{"compound": "RhSn2", "space_group": "I4/mcm", "method": "r²SCAN", "rms displacement along one axis at 0 K (Rh) [Å]": 0.040, "rms displacement along one axis at 0 K (Sn) [Å]": 0.037}